First-principles data

formula & space group & system & theory & result \\
\hline
Mg3CdSnSiO8 & R3m & - & r2SCAN meta-GGA & mean atomic volume 11.1 Å³ per atom \\
NiCuSe2S2(110) surface & P2/m & 5.8 Å slab & DFT-LDA & N(E) within ~0.2 eV of E_F 0.600 states/eV per atom \\
MoSi4C5 & P3m1 & - & r2SCAN meta-GGA & N(E) within ~0.4 eV of E_F 0.216 states/eV per atom \\
In3PAs2(100) surface & I-4m2 & 6.4 Å slab & PET-OMat-S (machine-learned potential) & specific surface energy 0.51 J/m2 \\